DFT results

## TiNiCu (I4mm, #107)
r2SCAN+rVV10 results
magnetization M: 0.00 Bohr magnetons per atom

## Cs2As2P (Fmmm, #69)
r2SCAN+rVV10 results
magnetization M: 0.00 Bohr magnetons per atom

## Pb2Bi (I4/mmm, #139)
r²SCAN results
magnetization M: 0.00 Bohr magnetons per atom

## LuFeB2 (Pnma, #62)
r²SCAN results
magnetization M: 0.00 Bohr magnetons per atom

## LiMgIn2 (I-4m2)
r²SCAN results
magnetization M: 0.00 Bohr magnetons per atom

## La2SiO4Se (Pbcm, #57)
HSE results
magnetization M: 0.00 Bohr magnetons per atom

## CsLiWO4 (F-43m)
r²SCAN results
magnetization M: 0.00 Bohr magnetons per atom

## Sc2Au2Sn (P4/mbm, #127)
r²SCAN results
magnetization M: 0.00 Bohr magnetons per atom